AM05 gives Hf4PdPt3Ge4 (P-43m) a calculated minimum direct energy gap of 0.929 eV.
PET-OMat-S+D3(BJ) (machine-learned potential) predicts that BeZnTe2 (I-42d) has a lowest q = 0 optical phonon frequency ν_opt (minus sign if imaginary) of 62.94 1/cm, a κ_l,avg (300 K) of 15.47 W/m·K, a lattice thermal conductivity perpendicular to the c axis at 300 K of 16.00 W/m·K, a κ_L along the c axis at 300 K of 14.40 W/m·K and a mean phonon thermal conductivity κ_ph at 300 K, excluding phonon-isotope scattering of 16.30 W/m·K.
B3LYP predicts that NaGaAs (C2/m) (-3% biaxial strain parallel to (001)) has a calculated band-gap energy of 1.3 eV.
MACE-MPA-0 (machine-learned potential) predicts that Mg2CdZnSe4 (P-4m2) (biaxially strained by +2% in the (110) plane, cell otherwise fixed) has an energy relative to the unstrained structure of 6.416 meV atom⁻¹ and an average in-plane stress (tensile positive) of 1.823 GPa.
LDA gives Co2Al2Si (P-3m1) (+2% uniaxial strain along [0001]) a volume per atom of 13 Å³ per atom.
PBEsol+D3(BJ) gives MgCdO2 (R-3m) a formation energy per atom of -2.0 eV atom⁻¹.
PBEsol predicts that NbNi6Ge (P-6m2) has a formation energy per atom of -0.3 eV atom⁻¹.
PBEsol gives Au2CuSn (R3m) a mean ρ_0 × λ over crystal directions of 10.22 10⁻¹⁶ Ω m², an in-plane ρλ product of 9.867 10⁻¹⁶ Ω m², a (ρλ)_c of 11.01 10⁻¹⁶ Ω m², an isotropic Poisson ratio (VRH) of 0.447, a polycrystalline longitudinal sound velocity of 3.118 km s⁻¹ and a polycrystalline transverse sound velocity of 0.967 km s⁻¹.